TaN(10-11) surface reaction COOH* → CO2* + H* (ε phase, N-terminated slab) by optB88-vdW//rev-vdW-DF2 (remark: not checked against measurements) => reaction energy (each species adsorbed separately) -1.18 eV
bond scission of adsorbed HCOOH that gives HCOO* and H* on molybdenum (321) by rev-vdW-DF2 (remark: not checked against measurements) => reaction energy (each species adsorbed separately) -1.40 eV
CH2CCCHCH2CHC* dissociation into CCHCH2CHC* and CH2C* on Ir(111) by optB88-vdW//rev-vdW-DF2 (remark: not checked against measurements) => reaction energy (each species adsorbed separately) -0.91 eV
reaction of adsorbed ScBr with adsorbed H to give adsorbed Sc and adsorbed HBr on Al/Sc-terminated Al3Sc(111) by RPBE//rev-vdW-DF2 (remark: this method puts whole depositions too far uphill) => reaction energy (each species adsorbed separately) 2.71 eV
the reaction HCN* → CH* + N* on Hf/N-terminated HfN(100) by RPBE//rev-vdW-DF2 (remark: not checked against measurements; the program warned about an electronic state) => reaction energy (each species adsorbed separately) 2.03 eV
H-terminated 4H-SiC(0001) (one H per surface Si atom), reaction Si-H* + Hf(NMe2)4 → Si-NMe2* + HfH(NMe2)3 (Hf(NMe2)4 = tetrakis(dimethylamido)hafnium), 0.98 nm² cell by r²SCAN+rVV10 (remark: not checked against measurements; on the hexagonally stacked one of this polytype's two terraces; the gaseous product is hardly bound there) => reaction energy (from the separated reactants to the adsorbed products) 1.27 eV
reaction Ru(C6H6)(chd)* → Ru(cyclo[CCHCHCHCHCH])(chd)* + H* on Ru(0001), chd: 1,3-cyclohexadiene by r²SCAN+rVV10//rev-vdW-DF2 (remark: this method puts whole depositions too far uphill) => reaction energy (each species adsorbed separately) -2.58 eV
bare W(110) slab, reaction [S]* + Mo(NMe2)4 → NMe2* + [S]Mo(NMe2)3* (Mo(NMe2)4 = tetrakis(dimethylamido)molybdenum) at a full inhibitor layer of butanethiol (bound by BuSH → C4H9* + S* + ½ H2; 2.7 per nm²), less one molecule per cell,, 1.48 nm² cell by optB88-vdW//r²SCAN+rVV10 (remark: not checked against measurements) => reaction energy (from the separated reactants to the adsorbed products) -1.03 eV, reaction energy (from the separated reactants to the separated products) 1.73 eV
Al(N(CH3)3) dissociation to Al + N(CH3)3 (all species adsorbed on Rh(111)) by rev-vdW-DF2 (remark: this method puts whole depositions too far uphill) => reaction energy (each species adsorbed separately) 0.29 eV
amorphous HfO2 with 6.7 OH per nm², reaction O-H* + Hf(OtBu)4 → O-Hf(OtBu)3* + tBuOH (Hf(OtBu)4 = tetrakis(tert-butoxo)hafnium) at a full inhibitor layer of trimethoxy(propyl)silane (bound by Si(nPr)(OMe)3 + H* → SiC5H13O2* + CH4O; 2.5 per nm²), less one molecule per cell,, 1.19 nm² cell by rev-vdW-DF2//r²SCAN+rVV10 (remark: not checked against measurements; one patch of a glass that a learned potential made) => reaction energy (from the separated reactants to the adsorbed products) -0.08 eV, reaction energy (from the separated reactants to the separated products) 0.28 eV
hydroxylated rutile SnO2(110), with 4.7 terminal OH and 4.7 bridging OH per nm², reaction O-Sn(NMe2)3* → O-SnH(NMe2)2* + MeN=CH2 (β-hydride elimination; following O-H* + Sn(NMe2)4 → O-Sn(NMe2)3* + HNMe2; the grafted Sn is bonded to one O and one OH of the surface), 1.29 nm² cell by HSE06-D3(BJ)//r²SCAN+rVV10 (remark: not checked against measurements; sensitive to the slab's thickness) => reaction energy (to the separated products, at the best site found) 1.24 eV
bond-switch-generated a-SiO2 of normal density, reaction Si-O + HF → Si-F + H-O of one molecule with one Si-O bond, at one 1.61 Å bond picked as typical, with the attacked Si bonded to 4 O, and the leaving O to 2 Si at an angle of 141° to the bond by PBE0-D3(BJ) on r²SCAN+rVV10 geometries (remark: the same calculation in r2SCAN+rVV10 missed its lab check on reaction energies; the glass is a bond-switching model) => reaction energy (from the free gas and the empty glass, negative if favourable) 0.33 eV
clean TiN(100), reaction [C6H18NSi2]* + MoO2Cl2 → Cl* + [C6H18NSi2]MoO2Cl* at a full inhibitor layer of hexamethyldisilazane (bound by SiMe3(NHSiMe3) → Si2C6H18N* + ½ H2; 1.7 per nm²), 1.78 nm² cell by optB88-vdW//r²SCAN+rVV10 (remark: not checked against measurements; in the adsorbed product the ligand only bridges to the surface; its electronic state is in doubt) => reaction energy (from the separated reactants to the adsorbed products) -2.59 eV
bare Cu(111) slab, reaction Zr(NMe2)4 → C8H23N4Zr* + H* (by C-H scission; Zr(NMe2)4 = tetrakis(dimethylamido)zirconium) at a full inhibitor layer of acetic acid (bound by AcOH → C2H3O2* + ½ H2; 6.7 per nm²), 1.48 nm² cell by optB88-vdW//r²SCAN+rVV10 (remark: not checked against measurements; the inhibitors move aside, over an unknown barrier) => reaction energy (from the separated reactants to the adsorbed products) -0.44 eV
the reaction Ti(C2H5)Br3* → TiBr3* + C2H5* on Al-terminated γ-TiAl(110) by r²SCAN+rVV10//rev-vdW-DF2 (remark: this method puts whole depositions too far uphill; the energy of spin polarization is rev-vdW-DF2's; the slab's lower magnetic state isn't used) => reaction energy (each species adsorbed separately) 0.39 eV
the reaction SiHCl2* → SiCl2* + H* on Si-terminated MnP-type RhSi(011) (axes b < a < c) by optB88-vdW//rev-vdW-DF2 (remark: not checked against measurements) => reaction energy (each species adsorbed separately) -0.20 eV